Computed values

## the Σ85 (920)[001] symmetric tilt grain boundary in fcc Rh
PBEsol results
remark: the same calculation in r2SCAN missed its lab check
γ<sub>GB</sub>: 1.825 J/m^2

## Σ = 3 asymmetrical [1-10] tilt boundary (44-5)/(-2-27) in b.c.c. molybdenum
PBEsol results
remark: the same calculation in r2SCAN missed its lab check
γ<sub>GB</sub>: 0.897 J/m^2

## Σ41 (540)[001] symmetric tilt grain boundary in bcc W
r2SCAN results
remark: this method missed its lab check
γ<sub>GB</sub>: 1.947 J/m^2
excess volume per area, ΔV/A: 0.15 Å